Formula & Symmetry & System & Functional & Lattice heat conductivity [W m-1 K-1] & Monoisotopic lattice thermal conductivity [W m-1 K-1] & Lattice thermal conductivity at a grain size of 100 nm [W m-1 K-1] & Phonon thermal diffusivity Dph [mm²/s] & Isochoric volumetric heat capacity [MJ/(m³ K)] & Heat-capacity-weighted anharmonic linewidth (% of frequency) \\
\hline
SnGeS₂ & Pmc2₁, orthorhombic & evaluated at temperature T = 300 K & r²SCAN+rVV10 & 2.5 & 2.6 & 2.0 & 1.5 & 1.72 & 2.1 \\
columbite-type zinc metavanadate & - & evaluated at temperature T = 300 K & r²SCAN & 3.2 & 3.2 & 2.7 & 1.0 & 3.02 & 2.9 \\